Si0.5Ge0.5(100)-(2×1), with one H on each dimer atom, reaction Si-H* + WF6 → Si-WF5* + HF (ligand exchange on a hydrogen-ended surface), 1.22 nm² cell
functional: transition-state theory on r2SCAN+rVV10
remark: not checked against measurements; a higher saddle may lie on the way; one random arrangement of the alloy
common logarithm of the rate constant in s⁻¹ for the adsorbed reactant to cross the barrier at 300 °C: -2.8
common logarithm of the rate constant in s⁻¹ for the adsorbed reactant to cross the barrier at 400 °C: -0.6

amorphous InGaZnO_x (In/Ga/Zn molar ratio 1/2/1), Ga atom (neighbours O at 1.83, 1.85 and 1.89 Å; H at 1.61 Å; nearest metal Ga at 2.98 Å; 1.61 Å from the defect) at an O vacancy holding one H (charge +1; as H on metal; the missing O was bonded to 1 In, 2 Ga and 1 Zn; nearest metals Ga at 1.8 Å, In at 2.0 Å, Ga at 2.5 Å, Zn at 2.6 Å and Ga at 3.7 Å)
functional: LAK on r2SCAN geometries
remark: such values missed their lab check; a learned potential made the glass
⁷¹Ga quadrupole coupling constant (C_Q): 16.6 MHz
asymmetry η_Q of the quadrupole coupling tensor: 0.15

one molybdenum atom incorporated in MnP-type RhSi at the rhodium lattice site 0.5 Å below the (011) surface terminated by silicon, b < a < c setting
functional: r2SCAN+rVV10 on rescaled rev-vdW-DF2 geometries
remark: the same calculation in rev-vdW-DF2 missed its lab check on pure metals
substitutional energy of Mo at the Rh site (μ_Mo and μ_Rh from the pure solids): 2.31 eV
energy of segregation from the corresponding site 3.3 Å deep to this site (negative if favorable): 0.21 eV

amorphous ternary oxide containing indium and zinc in a mole ratio of 1 to 1, O atom (bonded to 1 In and 3 Zn; 2.95 Å from the defect) at an O vacancy (charge 0; the missing O was bonded to 1 In and 3 Zn; nearest metals In at 1.7 Å, Zn at 1.7 Å, Zn at 1.7 Å, Zn at 2.6 Å and Zn at 3.3 Å)
functional: r2SCAN
remark: not checked against measurements; a learned potential made the glass; with the core hole its sign may differ
initial-state contribution to the O 1s binding energy shift from the average over O atoms in the defect-free film: -0.37 eV
ΔE_B(O 1s, initial state) with respect to the same site in the defect-free cell: 0.05 eV

clean TiN (100) facet, inhibitor layer of aniline (bound by aniline → C6H6N* + ½ H2), lateral cell area: 1.78 nm²
functional: RPBE//r2SCAN+rVV10
remark: r2SCAN+rVV10 missed its lab check on layers' densities and losses; its electronic state is in doubt
stepwise reaction energy per added molecule for a coverage increase from 0 to 0.6 molecules/nm²: 0.21 eV
stepwise reaction energy per added molecule for a coverage increase from 0.6 to 1.1 molecules/nm²: 0.21 eV
stepwise reaction energy per added molecule for a coverage increase from 1.1 to 1.7 molecules/nm²: 0.42 eV
stepwise reaction energy per added molecule for a coverage increase from 1.7 to 2.2 molecules/nm²: -0.19 eV
stepwise reaction energy per added molecule for a coverage increase from 2.2 to 2.8 molecules/nm²: 0.33 eV
stepwise reaction energy per added molecule for a coverage increase from 2.8 to 3.4 molecules/nm²: 0.43 eV

Si₃Ge (P-4m2) doped with aluminum to 3.8×10²⁰ cm⁻³ (1.04% of the silicon sites), ordered alloy, periodic array of neutral dopants, site beside 2 Si and 2 Ge, at the undoped r2SCAN lattice, site symmetry mm2, no spin-orbit coupling
functional: TASK on r2SCAN geometries
remark: not checked against measurements; another form is close in energy, and other methods may prefer it
doped-to-undoped band velocity ratio at the Fermi surface, corrected for supercell band folding: 0.97
Fermi-surface spectral weight of the unfolded band: 92 %
fraction of the band's weight on aluminum at the Fermi surface: 2.0 %
band weight on replaced host atom (undoped, at FS): 0.7 %

a free-standing (01-12) film of 8 cation layers cut from α (corundum, R-3c) Al2O3, indexed on a 4.8 × 4.8 × 13.0 Å cell, in-plane lattice relaxed, with areas as cut, bare
functional: r2SCAN+rVV10
remark: not checked against measurements
average cation Bader charge in cation layer 1 from the surface (averaged over both surfaces): 2.50 e
average cation Bader charge in cation layer 2 from the surface (averaged over both surfaces): 2.51 e
average cation Bader charge in cation layer 3 from the surface (averaged over both surfaces): 2.52 e
average cation Bader charge in cation layer 4 from the surface (averaged over both surfaces): 2.52 e

cleavage of the Al–O bond by aqueous F⁻ in the AlF₂(H₂O)-OAl(OH)₂(H₂O) cluster model of Al₂O₃, 3 extra explicit H2O, [etchant] = 1 M, incoming ligand coordinates to the metal first
functional: ωB97M-V/SMD//B3LYP-D4
remark: this method missed its lab check; the metal has fewer neighbors than in many solids, so may react far more easily than its film; the metal may hold too few waters; ωB97M-V's barriers on metals are below measured ones; forms with a further bridge, which can be much lower, were left out
Gibbs free energy barrier at 25 °C (largest rise from the reactants or any preceding minimum): 38.5 kJ/mol
log10 of the Eyring rate constant per bond (s⁻¹) at 25 °C and 1 M etchant: 6.0